Calculated properties

When an O atom (bonded to 3 Ga and 1 Zn at 1.81 to 2.21 Å) in amorphous InGaZnO4 with a low mass density of 4.75 g cm⁻³ (defect-free quenched configuration #7) is calculated with r²SCAN with semicore states (remark: such values missed their lab check; a learned potential made the glass), the quadrupole coupling C_Q of ¹⁷O is -2.99 MHz.